Computed values

formula, space group, theory, result
NaLaPI, P4/mmm, PBE, shear modulus (Hill average) 23.49 GPa; Young's modulus (Hill average) 59.07 GPa; elastic constant C11 94.78 GPa; elastic constant C12 43.44 GPa; elastic constant C13 10.97 GPa
BAlAs2, P-4m2, PBEsol, shear modulus (Hill average) 61.51 GPa; Young's modulus (Hill average) 152.1 GPa; elastic constant C11 185.9 GPa; elastic constant C12 27.83 GPa; elastic constant C13 62.91 GPa
TaMo2WAs6, Cm, PET-MAD-S 1.6 (machine-learned potential), shear modulus (Hill average) 69.71 GPa; Young's modulus (Hill average) 169.0 GPa; Poisson's ratio (Hill average) 0.212; longitudinal speed of sound in a polycrystal 4.550 km/s; transverse speed of sound in a polycrystal 2.750 km/s; elastic Debye temperature 344.6 K
PbSi7C8, P3m1, SevenNet-0 (machine-learned potential), shear modulus (Hill average) 102.3 GPa; Young's modulus (Hill average) 257.2 GPa; elastic constant C11 319.5 GPa; elastic constant C12 116.8 GPa; elastic constant C13 88.05 GPa; elastic constant C33 368.2 GPa